Simulation summary

| compound | system | method | remark | C_Q (e²qQ/h) of ¹¹⁵In [MHz] | quadrupolar asymmetry parameter ηQ |
|---|---|---|---|---|---|
| low-density non-crystalline InGaZnO4 (mass density 5.24 g/cm³) | In atom (bonded to 5 O; 3.57 Å from the defect) at an O vacancy holding one H (charge -1; as H on metal; the missing O was bonded to 1 In, 1 Ga and 1 Zn; nearest metals Zn at 1.6 Å, Ga at 2.1 Å, In at 2.7 Å, In at 3.6 Å and In at 3.7 Å) | r²SCAN | such values missed their lab check, which had only other elements; a learned potential made the glass; metals trap two of the electrons, and in HSE06 such forms are almost never as stable as charge +1; includes a lasting rearrangement of the glass; the sign means little, as η is near 1 | -156 | 0.94 |